Relaxed structures from a DFT study of Cu on Zn's site at the perfect screw dislocation in ZnSe (F-43m)

They can include metastable forms and reference structures, such as a clean host or a free molecule. Learned potentials proposed many of the starting structures, and made any amorphous part.

Carriers that the clean core traps (288 Se and 288 Zn atoms, charge +2), relaxed in r2SCAN:
576
Lattice="21.2817 -19.6264 2.0022 20.5827 19.6264 -2.0039 0 0 16.0278" pbc="T T T"
Zn 30.06 10.238 -0.946
Se 13.791 9.335 -0.828
Se 27.726 9.469 -0.743
Zn 16.107 10.149 -0.666
Se 16.108 12.6 -0.673
Se 25.416 6.189 -0.551
Se 20.76 9.392 -0.576
Zn 23.068 10.239 -0.596
Se 23.066 12.692 -0.55
Zn 18.412 13.444 -0.553
Zn 25.378 13.527 -0.625
Se 18.46 6.089 -0.536
Zn 20.764 6.94 -0.5
Zn 25.419 3.749 -0.379
Se 18.396 15.896 -0.414
Zn 20.692 16.748 -0.368
Se 23.138 2.878 -0.291
Zn 18.482 3.637 -0.349
Se 20.607 19.196 -0.093
Se 20.958 -0.429 0.048
Zn 16.344 0.344 0.049
Zn 33.818 0.293 0.001
Zn 23.233 0.439 0.039
Se 14.083 -0.512 0.149
Se 27.848 -0.371 0.104
Zn 21.042 -2.878 0.322
Se 5.655 2.924 0.316
Se 25.72 -3.636 0.413
Zn 14.106 -2.933 0.543
Zn 28.05 -2.854 0.519
Zn 35.911 3.591 0.47
Zn 7.923 3.8 0.591
Se 33.611 2.734 0.693
Se 7.96 6.227 0.715
Se 30.404 -6.936 0.791
Zn 11.805 -6.173 0.916
Se 11.803 -3.734 0.937
Zn 31.236 6.967 0.947
Se 10.295 9.39 0.944
Zn 32.739 -6.172 1.044
Se 32.74 -3.729 1.016
Se 31.228 9.414 1.032
Zn 10.306 6.935 1.051
Zn 12.623 10.166 1.149
Se 9.47 -6.934 1.168
Se 12.674 2.724 1.307
Se 14.967 6.045 1.33
Se 28.894 6.236 1.253
Se 17.278 9.338 1.35
Zn 26.555 10.279 1.281
Zn 14.939 13.404 1.322
Zn 7.103 -2.851 1.434
Zn 35.053 -2.945 1.416
Zn 28.854 3.812 1.376
Zn 17.277 6.883 1.447
Se 24.243 9.443 1.4
Zn 19.585 10.186 1.424
Se 19.584 12.641 1.448
Se 26.557 12.731 1.355
Se 4.775 -3.641 1.539
Zn 14.975 3.579 1.517
Se 21.94 6.141 1.513
Zn 24.241 6.994 1.453
Zn 21.89 13.487 1.465
Se 26.592 2.923 1.638
Se 21.868 15.941 1.614
Se 19.672 2.832 1.685
Zn 21.962 3.694 1.692
Se 6.885 -0.376 1.825
Se 35.052 -0.535 1.894
Zn 37.304 0.345 1.928
Zn 2.299 0.44 1.914
Zn 19.793 0.391 2.025
Se 17.517 -0.471 2.074
Se 24.406 -0.392 2.068
Zn 12.78 0.288 2.054
Zn 26.663 0.502 2.064
Se 20.019 -16.793 2.282
Zn 22.309 -15.93 2.268
Se 22.222 -3.681 2.344
Zn 8.985 0.636 2.26
Zn 4.482 3.748 2.333
Se 22.286 -13.481 2.449
Zn 17.571 -2.918 2.364
Zn 24.525 -2.843 2.384
Se 37.127 2.778 2.412
Zn 17.632 -12.733 2.522
Zn 24.587 -12.632 2.508
Zn 19.937 -9.433 2.54
Se 19.936 -6.977 2.514
Zn 22.242 -6.136 2.496
Se 15.279 -3.759 2.537
Se 15.322 -13.571 2.647
Se 17.629 -10.276 2.615
Se 24.591 -10.181 2.562
Se 26.909 -6.895 2.606
Zn 15.288 -6.206 2.644
Se 29.247 -3.63 2.581
Se 9.135 3.008 2.62
Zn 26.902 -9.348 2.683
Zn 12.979 -9.452 2.823
Zn 29.238 -6.096 2.758
Se 31.726 -0.454 2.757
Zn 32.458 3.631 2.786
Se 12.974 -7.003 2.892
Se 32.412 6.09 2.889
Zn 10.648 -2.859 2.969
Zn 31.588 -2.855 2.999
Se 33.902 -7.011 3.076
Se 11.475 6.083 3.101
Zn 30.057 10.244 3.07
Zn 8.303 -6.093 3.21
Se 10.78 -0.458 3.212
Zn 11.514 3.624 3.217
Se 13.79 9.332 3.179
Se 30.072 3.011 3.344
Zn 13.801 6.877 3.302
Zn 27.714 7.034 3.275
Se 27.723 9.475 3.267
Zn 16.108 10.14 3.34
Se 16.112 12.589 3.331
Se 36.219 -3.78 3.427
Se 8.307 -3.629 3.379
Se 20.759 9.392 3.431
Zn 23.067 10.239 3.41
Zn 25.377 13.527 3.382
Se 18.459 6.089 3.471
Se 25.413 6.189 3.457
Zn 20.762 6.94 3.506
Se 23.065 12.692 3.457
Zn 18.414 13.439 3.454
Zn 38.507 -2.924 3.604
Zn 3.588 -2.843 3.576
Se 16.188 2.778 3.573
Zn 25.416 3.748 3.629
Se 18.4 15.889 3.591
Zn 20.693 16.746 3.639
Zn 29.918 0.639 3.686
Se 23.135 2.878 3.716
Zn 18.481 3.637 3.657
Se 38.463 -0.479 3.907
Se 3.46 -0.393 3.885
Zn 40.733 0.392 3.944
Zn 5.715 0.503 3.879
Se 20.609 19.193 3.918
Zn 33.704 0.286 3.962
Zn 23.236 0.438 4.04
Se 20.959 -0.429 4.053
Se 27.822 -0.379 4.122
Zn 16.343 0.344 4.055
Se 14.082 -0.512 4.156
Se 23.482 -16.746 4.251
Zn 18.836 -15.984 4.319
Zn 21.042 -2.878 4.328
Se 5.655 2.923 4.324
Se 18.745 -3.726 4.376
Se 25.711 -3.641 4.421
Se 18.81 -13.532 4.504
Se 25.759 -13.436 4.512
Zn 21.113 -12.682 4.464
Se 21.11 -10.229 4.539
Se 23.417 -6.931 4.512
Zn 18.763 -6.179 4.517
Zn 14.105 -2.933 4.55
Zn 28.039 -2.855 4.525
Zn 35.913 3.576 4.471
Zn 16.46 -9.469 4.633
Zn 23.417 -9.386 4.56
Se 16.458 -7.016 4.637
Zn 25.728 -6.1 4.587
Zn 7.923 3.799 4.599
Zn 14.156 -12.741 4.684
Zn 28.062 -12.602 4.701
Se 28.072 -10.158 4.707
Se 33.609 2.722 4.694
Se 7.959 6.226 4.723
Se 14.145 -10.286 4.799
Se 30.402 -6.94 4.798
Zn 30.405 -9.396 4.915
Zn 11.806 -6.173 4.925
Se 11.803 -3.733 4.945
Zn 31.246 6.938 4.937
Se 32.737 -3.738 5.025
Se 10.293 9.387 4.952
Se 31.231 9.393 5.033
Zn 32.738 -6.177 5.053
Zn 10.305 6.933 5.059
Se 9.469 -6.93 5.179
Zn 12.622 10.162 5.156
Se 12.674 2.724 5.315
Se 14.967 6.044 5.337
Se 28.896 6.232 5.254
Zn 26.552 10.282 5.29
Zn 14.94 13.391 5.323
Zn 7.103 -2.852 5.441
Zn 35.047 -2.945 5.418
Zn 28.859 3.807 5.367
Se 17.277 9.339 5.36
Se 24.24 9.443 5.407
Zn 19.584 10.186 5.432
Se 26.556 12.733 5.363
Se 4.775 -3.641 5.547
Zn 14.976 3.578 5.525
Se 21.937 6.141 5.52
Zn 17.277 6.884 5.455
Zn 24.238 6.995 5.46
Se 19.583 12.64 5.457
Zn 21.889 13.486 5.473
Se 26.592 2.924 5.643
Se 21.867 15.94 5.623
Se 19.669 2.831 5.691
Zn 21.958 3.693 5.697
Se 35.023 -0.533 5.833
Se 6.886 -0.376 5.833
Zn 37.279 0.335 5.93
Zn 2.3 0.44 5.923
Zn 19.79 0.39 6.028
Se 17.515 -0.472 6.08
Se 24.392 -0.394 6.077
Zn 12.781 0.288 6.061
Zn 26.646 0.503 6.074
Se 20.019 -16.794 6.293
Zn 22.309 -15.931 6.277
Zn 8.986 0.636 6.267
Zn 4.48 3.747 6.341
Se 22.217 -3.683 6.352
Zn 17.569 -2.92 6.37
Zn 24.521 -2.845 6.392
Se 37.116 2.77 6.423
Se 22.286 -13.482 6.458
Zn 17.628 -12.738 6.529
Zn 24.587 -12.633 6.516
Zn 19.935 -9.436 6.547
Se 19.934 -6.98 6.521
Zn 22.239 -6.139 6.504
Se 15.278 -3.762 6.544
Se 17.627 -10.28 6.622
Se 24.59 -10.182 6.57
Se 26.906 -6.897 6.614
Se 29.241 -3.633 6.585
Se 9.136 3.008 6.628
Se 15.32 -13.582 6.653
Zn 26.901 -9.35 6.691
Zn 15.286 -6.209 6.652
Zn 12.977 -9.458 6.83
Zn 29.235 -6.097 6.763
Se 31.73 -0.464 6.801
Zn 32.464 3.618 6.796
Se 12.972 -7.008 6.899
Se 32.413 6.079 6.893
Zn 10.648 -2.859 6.977
Zn 31.585 -2.866 7.007
Se 33.9 -7.017 7.085
Se 11.475 6.083 7.108
Zn 30.06 10.234 7.071
Zn 8.302 -6.091 7.22
Se 10.781 -0.458 7.22
Zn 11.515 3.624 7.224
Se 13.791 9.332 7.186
Se 30.068 3.014 7.343
Zn 13.801 6.878 7.309
Zn 27.714 7.032 7.275
Se 27.723 9.473 7.272
Zn 16.107 10.147 7.349
Se 16.107 12.597 7.344
Se 36.228 -3.798 7.411
Se 8.307 -3.628 7.387
Se 20.759 9.392 7.44
Zn 23.067 10.239 7.418
Zn 25.376 13.528 7.39
Se 18.459 6.089 7.479
Se 25.412 6.19 7.462
Zn 20.763 6.94 7.514
Se 23.065 12.692 7.465
Zn 18.41 13.443 7.461
Zn 38.507 -2.925 7.604
Zn 3.587 -2.844 7.584
Se 16.188 2.778 7.581
Zn 25.41 3.749 7.63
Se 18.393 15.894 7.601
Zn 20.688 16.746 7.646
Zn 29.908 0.646 7.673
Se 23.131 2.878 7.721
Zn 18.482 3.636 7.665
Se 38.451 -0.484 7.904
Se 3.461 -0.394 7.894
Zn 40.719 0.389 7.948
Zn 5.715 0.502 7.887
Se 20.604 19.194 7.921
Zn 33.751 0.227 7.972
Zn 23.221 0.438 8.044
Se 20.948 -0.432 8.059
Se 27.817 -0.377 8.127
Zn 16.345 0.343 8.062
Se 14.083 -0.513 8.164
Se 23.48 -16.747 8.26
Zn 18.825 -15.991 8.328
Zn 21.038 -2.881 8.335
Se 5.656 2.923 8.331
Se 18.742 -3.728 8.384
Se 25.71 -3.642 8.429
Se 18.806 -13.537 8.512
Se 25.758 -13.437 8.521
Zn 21.109 -12.685 8.472
Se 21.107 -10.231 8.547
Se 23.416 -6.932 8.519
Zn 18.761 -6.182 8.524
Zn 28.039 -2.854 8.529
Zn 35.895 3.569 8.484
Zn 16.458 -9.473 8.64
Zn 23.415 -9.388 8.567
Se 16.456 -7.02 8.645
Zn 25.728 -6.101 8.594
Zn 14.105 -2.934 8.557
Zn 7.924 3.8 8.606
Zn 14.155 -12.748 8.689
Zn 28.061 -12.603 8.709
Se 28.071 -10.159 8.714
Se 33.601 2.697 8.707
Se 7.96 6.227 8.73
Se 14.143 -10.292 8.806
Se 30.4 -6.943 8.803
Zn 30.404 -9.397 8.922
Zn 11.805 -6.175 8.932
Zn 31.247 6.934 8.94
Se 11.802 -3.736 8.952
Se 32.743 -3.742 9.027
Se 10.295 9.39 8.959
Se 31.23 9.389 9.038
Zn 32.734 -6.175 9.059
Zn 10.306 6.935 9.066
Se 9.47 -6.937 9.184
Zn 12.624 10.165 9.163
Se 12.675 2.724 9.322
Se 14.968 6.045 9.345
Se 28.894 6.234 9.257
Zn 26.553 10.28 9.296
Zn 14.939 13.414 9.337
Zn 7.102 -2.851 9.449
Zn 35.071 -2.926 9.381
Zn 28.846 3.812 9.359
Se 17.277 9.341 9.367
Se 24.241 9.443 9.415
Zn 19.584 10.188 9.439
Se 26.556 12.731 9.37
Zn 14.976 3.579 9.532
Se 21.939 6.141 9.528
Zn 17.277 6.885 9.462
Zn 24.24 6.993 9.468
Se 19.582 12.642 9.464
Zn 21.888 13.487 9.48
Se 4.775 -3.641 9.555
Se 26.581 2.925 9.644
Se 21.865 15.941 9.629
Se 19.671 2.831 9.7
Zn 21.961 3.693 9.707
Se 6.886 -0.376 9.84
Se 34.987 -0.584 9.857
Zn 37.208 0.291 9.916
Zn 2.296 0.439 9.929
Zn 19.791 0.39 10.04
Se 17.515 -0.473 10.089
Se 24.376 -0.398 10.08
Zn 12.782 0.288 10.068
Zn 26.622 0.503 10.066
Se 20.01 -16.797 10.303
Zn 22.3 -15.934 10.285
Zn 8.986 0.636 10.274
Zn 4.48 3.748 10.346
Se 22.214 -3.686 10.359
Zn 17.569 -2.92 10.378
Zn 24.518 -2.849 10.398
Se 37.097 2.747 10.431
Se 22.282 -13.485 10.465
Zn 17.623 -12.742 10.536
Zn 24.584 -12.634 10.523
Se 19.931 -6.983 10.529
Zn 22.237 -6.141 10.51
Se 17.625 -10.284 10.63
Se 24.59 -10.182 10.577
Zn 19.932 -9.439 10.554
Se 26.91 -6.894 10.62
Se 15.277 -3.763 10.551
Se 29.254 -3.624 10.588
Se 9.137 3.008 10.634
Se 15.315 -13.588 10.661
Zn 26.902 -9.348 10.697
Zn 15.285 -6.21 10.659
Zn 12.976 -9.461 10.836
Zn 29.24 -6.09 10.767
Se 31.779 -0.427 10.838
Zn 32.439 3.598 10.777
Se 12.972 -7.011 10.905
Se 32.406 6.069 10.899
Zn 10.648 -2.86 10.983
Zn 31.6 -2.841 10.995
Se 33.905 -7.014 11.089
Se 11.476 6.084 11.115
Zn 30.059 10.236 11.074
Zn 8.302 -6.093 11.224
Se 10.782 -0.458 11.226
Zn 11.515 3.625 11.231
Se 13.791 9.334 11.194
Se 30.047 2.999 11.331
Zn 13.802 6.879 11.316
Zn 27.717 7.03 11.283
Se 27.725 9.471 11.278
Se 36.215 -3.773 11.432
Se 8.307 -3.63 11.393
Se 20.759 9.393 11.446
Zn 16.107 10.149 11.356
Zn 23.068 10.239 11.425
Se 16.108 12.6 11.35
Zn 25.377 13.527 11.396
Se 18.46 6.09 11.486
Se 25.414 6.189 11.47
Zn 20.763 6.94 11.521
Se 23.065 12.692 11.471
Zn 18.412 13.444 11.469
Zn 38.498 -2.924 11.618
Zn 3.586 -2.844 11.591
Zn 29.848 0.62 11.574
Se 16.189 2.778 11.588
Zn 25.415 3.748 11.641
Se 18.395 15.896 11.608
Se 23.135 2.877 11.731
Zn 18.482 3.637 11.672
Zn 20.69 16.748 11.652
Se 38.44 -0.474 11.9
Se 3.459 -0.393 11.899
Zn 40.714 0.388 11.95
Zn 5.714 0.503 11.893
Se 20.602 19.196 11.925
Se 20.954 -0.431 12.07
Se 27.784 -0.389 12.119
Zn 16.345 0.344 12.07
Zn 23.23 0.438 12.06
Se 14.084 -0.512 12.171
Se 23.48 -16.748 12.264
Zn 18.803 -16.002 12.337
Zn 21.039 -2.88 12.344
Se 5.656 2.924 12.337
Se 18.743 -3.728 12.391
Se 25.709 -3.646 12.434
Se 18.799 -13.545 12.519
Se 25.759 -13.436 12.527
Zn 21.103 -12.69 12.479
Se 23.415 -6.935 12.525
Zn 18.76 -6.182 12.531
Zn 28.037 -2.86 12.527
Zn 35.898 3.551 12.484
Se 21.105 -10.235 12.553
Zn 16.455 -9.475 12.647
Zn 23.413 -9.39 12.574
Zn 25.726 -6.105 12.6
Zn 14.105 -2.933 12.564
Zn 7.924 3.801 12.612
Zn 14.148 -12.753 12.694
Zn 28.062 -12.6 12.715
Se 28.073 -10.155 12.721
Se 16.456 -7.021 12.652
Zn 33.14 0.349 12.663
Se 7.961 6.228 12.736
Se 14.141 -10.296 12.813
Se 30.406 -6.934 12.81
Se 33.535 2.799 12.787
Zn 30.407 -9.392 12.928
Zn 11.805 -6.175 12.937
Zn 31.246 6.942 12.94
Se 11.802 -3.735 12.958
Se 32.753 -3.736 13.022
Se 10.296 9.393 12.965
Se 31.23 9.396 13.043
Zn 32.743 -6.18 13.063
Zn 10.306 6.937 13.072
Se 9.47 -6.936 13.189
Zn 12.625 10.167 13.17
Se 12.675 2.724 13.329
Se 28.899 6.228 13.264
Zn 26.555 10.279 13.302
Zn 14.941 13.414 13.342
Zn 35.056 -2.93 13.424
Zn 28.858 3.803 13.367
Se 14.968 6.046 13.352
Se 17.277 9.341 13.373
Se 24.243 9.443 13.421
Zn 19.585 10.188 13.445
Se 26.557 12.73 13.376
Zn 7.103 -2.851 13.455
Zn 14.976 3.579 13.539
Se 21.94 6.141 13.534
Zn 17.277 6.885 13.469
Zn 24.241 6.994 13.475
Se 19.583 12.642 13.47
Zn 21.889 13.488 13.487
Se 4.775 -3.642 13.561
Se 21.866 15.942 13.636
Se 19.672 2.832 13.706
Se 26.593 2.923 13.656
Zn 21.962 3.693 13.714
Se 6.886 -0.376 13.846
Se 35.045 -0.518 13.901
Zn 2.295 0.44 13.934
Zn 37.3 0.366 13.924
Zn 19.792 0.391 14.048
Se 17.517 -0.472 14.096
Se 24.396 -0.394 14.094
Zn 12.781 0.288 14.075
Zn 26.649 0.505 14.09
Se 20.013 -16.796 14.303
Zn 22.304 -15.933 14.288
Zn 8.986 0.637 14.281
Se 22.219 -3.683 14.366
Zn 17.57 -2.919 14.385
Zn 24.523 -2.845 14.406
Se 37.119 2.785 14.437
Zn 4.481 3.748 14.353
Se 22.284 -13.483 14.47
Zn 17.615 -12.746 14.54
Zn 24.586 -12.632 14.529
Se 19.933 -6.982 14.535
Zn 22.239 -6.139 14.517
Se 17.623 -10.286 14.636
Se 24.591 -10.18 14.583
Zn 19.931 -9.439 14.56
Se 26.913 -6.891 14.627
Se 15.278 -3.761 14.558
Se 29.255 -3.619 14.596
Se 9.136 3.008 14.641
Se 15.305 -13.597 14.668
Zn 26.904 -9.346 14.704
Zn 15.286 -6.208 14.665
Zn 12.977 -9.456 14.841
Zn 29.242 -6.09 14.776
Se 31.788 -0.441 14.844
Zn 32.444 3.706 14.846
Se 12.973 -7.007 14.911
Se 32.405 6.143 14.929
Zn 10.648 -2.859 14.989
Zn 31.609 -2.888 14.991
Se 33.905 -7.009 15.099
Se 11.476 6.085 15.121
Zn 8.303 -6.093 15.23
Se 10.781 -0.458 15.232
Zn 11.515 3.625 15.237
Zn 13.801 6.879 15.323
Zn 27.72 7.027 15.29
Se 36.217 -3.767 15.446
Se 8.307 -3.629 15.399
Se 30.067 3.046 15.365
Zn 38.507 -2.919 15.623
Zn 3.587 -2.843 15.597
Se 16.189 2.779 15.595
Zn 29.917 0.687 15.657
Se 38.45 -0.471 15.916
Se 3.459 -0.392 15.905
Zn 5.714 0.503 15.899
Zn 40.725 0.392 15.96
Se 23.481 -16.747 16.27
Zn 18.833 -15.982 16.337
Se 18.746 -3.725 16.397
Se 18.806 -13.53 16.523
Se 25.759 -13.436 16.533
Zn 21.111 -12.682 16.484
Se 23.42 -6.928 16.532
Zn 18.764 -6.178 16.537
Se 21.109 -10.228 16.559
Zn 23.417 -9.384 16.58
Zn 25.732 -6.097 16.607
Zn 14.161 -12.733 16.703
Zn 28.063 -12.6 16.722
Se 28.073 -10.155 16.728
Zn 16.462 -9.466 16.653
Se 16.459 -7.014 16.658
Se 14.147 -10.279 16.819
Zn 30.407 -9.393 16.935
